Simulation summary

Calculations on the lead zirconium oxide PbZrO3 [#38] (+4.5% shear strain between [100] and [010]) with GGA-PBEsol yield a hole effective mass (harmonic mean over directions) of 0.572 m_0, an E_strain of 6.178 meV/atom and a shearing stress (τ) of 3.042 GPa.
Calculations on intermetallic Rh4Pt3 [#44] with GGA-PBEsol yield a density of electronic states g(E) within roughly 0.2 eV on either side of the Fermi level of 1.616 states/eV per atom.
Calculations on As1 Ba2 Bi1 Li2 [#187] (on the lattice of Li2Ba2SbBi) with mBJ yield a hole effective mass (harmonic mean over directions) of 0.320 m_0.
With r2SCAN+D4, we obtain for C9H3I2NO2S [#15] (remark: doubtful) an electron band mass of 5.16 m_0.
Calculations on NaLi3H4Se4 [P2] with HSE yield a theoretical smallest direct gap of 3.834 eV.
With r²SCAN, we obtain for intermetallic AgCu3Al6 [#156] a theoretical density of 5.002 g cm⁻³, a mean nearest-neighbour distance of 2.476 Å, an a-axis lattice constant of 4.154 Å, a unit-cell parameter c of 10.22 Å and a ⟨d⟩ from the Ag site to its 11 NNs of 2.720 Å.
With HSE, we obtain for intermetallic Ti3Fe4In [#123] a density of electronic states g(E) within roughly 0.2 eV on either side of the Fermi level of 0.212 states/eV per atom.
With SevenNet-0 (machine-learned potential), we obtain for the cesium gallium chloride CsGaCl3 [#225] (remark: without LO-TO splitting) a highest optical phonon frequency at Γ of 251 cm^-1.
With LDA, we obtain for C10H14O4Pt [#2] a theoretical smallest direct gap of 2.456 eV.
Calculations on intermetallic NiAgGa4 [#123] (-3% uniaxial strain along [001], other dimensions held) with PET-OMat-S (machine-learned potential) yield an E_strain of 4.771 meV/atom and a uniaxial tensile stress (negative in compression) of -3.025 GPa.
With r²SCAN, we obtain for RuAg2CuO4 [P2/m] a cell volume per atom of 12.6 Å3/atom.
Calculations on the indium aluminum arsenide In4AlAs5 [#8] (-1.5% biaxial strain in the (100) plane) with HSE yield a maximum first-shell bond length around indium of 2.646 Å and a strain perpendicular to the (100) plane of 1.087 %.